Compound	Case	Functional	Remark	Result
β-Ga<sub>2</sub>O<sub>3</sub> (010) surface without adsorbates	C atom (in C4H10Al; bonded to 2 H, C and Al, and to Ga of the surface) of reacted AlEt3 (split into C4H10Al (on Ga and O) and C2H5 (on Ga)), coverage 0.73 per nm²	r²SCAN ΔSCF on r²SCAN+rVV10 geometries	its lab check passed, but had no case like this; the surface is metastable, as it has a lower form; other products may be lower	C 1s core-level binding energy (CLBE, from the surface's pre-adsorption vacuum level, aligned to one measured peak) 290.60 eV
clean Cu(100) surface	C atom (in C2H5Zn; bonded to 2 H, C and Zn) of the adsorbed product of the step ZnEt2 → ZnEt* + Et*, coverage 0.99 per nm²	PBEsol ΔSCF on r²SCAN+rVV10 geometries	its lab check passed, but had no case like this; the product may have lower forms	C 1s core-level binding energy relative to E<sub>F</sub> (calibrated against one experimental peak) 283.28 eV
clean monoclinic HfO<sub>2</sub>(-111) surface	C atom (bonded to O and Co, and to O of the surface) of intact adsorbed dicobalt hexacarbonyl tert-butylacetylene, coverage 0.76 per nm²	HSE06 ΔSCF on r²SCAN+rVV10 geometries	its lab check passed, but had no case like this; at best metastable, as a reacted form is lower; less sure, as electrons probably drifted into a level that the hole pulls down	C 1s core-level binding energy (CLBE, from the surface's pre-adsorption vacuum level, aligned to one measured peak) 292.57 eV
hydroxylated monoclinic ZrO2(-111), with 4.5 bridging OH per nm²	C atom (bonded to 3 H and C) of intact adsorbed BuPO3H2, coverage 0.75 per nm²	r²SCAN ΔSCF on r²SCAN+rVV10 geometries	its lab check passed, but had no case like this; at best metastable, as a reacted form is lower	C 1s core-level binding energy (CLBE, from the surface's pre-adsorption vacuum level, aligned to one measured peak) 290.11 eV